{"formula": "orthorhombic RuScSi", "xc": "r2SCAN with spin–orbit coupling", "remark": "not checked against measurements", "e-ph coupling constant": 0.670, "transport e-ph coupling strength in the a direction, λtr,a": 0.679, "electron–phonon transport coupling parameter λtr for current along b": 0.701, "transport EPC constant λtr (c axis)": 0.694, "ω_log [meV]": 19.1}
{"formula": "NbRh3", "sg": "Pm-3m", "xc": "RPBE", "remark": "not checked against measurements", "e-ph coupling constant": 0.261, "λtr": 0.262, "ω_log [meV]": 19.8}
{"formula": "B2 AlNi", "xc": "r2SCAN", "remark": "not checked against measurements", "e-ph coupling constant": 0.269, "λtr": 0.314, "ω_log [meV]": 20.2}
{"formula": "orthorhombic intermetallic Ni5Ga3", "sg": "Cmmm", "case": "a < b setting", "xc": "RPBE", "remark": "not checked against measurements", "e-ph coupling constant": 0.183, "transport e-ph coupling strength in the a direction, λtr,a": 0.220, "electron–phonon transport coupling parameter λtr for current along b": 0.211, "transport EPC constant λtr (c axis)": 0.194, "ω_log [meV]": 16.3}